Crystal & Space group & Method & ρ$_{calc}$ [g/cm3] & Energy above the convex hull of competing phases [meV/atom] \\
\hline
tetragonal CrVO$_2$ClF & #87 & r2SCAN+U & 3.70 & 43 \\